Simulation summary

## tetragonal Sc5NiAg4 intermetallic (P4/mmm, #123)
r2SCAN results
lattice constant a: 3.313 angstrom
cell parameter along the c axis: 17.36 angstrom
calculated density: 6.232 g/cc
⟨d_NN⟩: 2.895 angstrom
shortest interatomic distance: 2.782 angstrom

## rhombohedral Al8C3N4 (R-3m, #166), chlorine dopant on a carbon site (4-fold site), on 1 of 12 sublattice sites
r2SCAN results
lattice constant a: 3.237 angstrom
cell parameter along the c axis: 55.23 angstrom
mean dopant-site bond length (CN = 4): 2.303 angstrom
change in average atomic volume: 1.245 %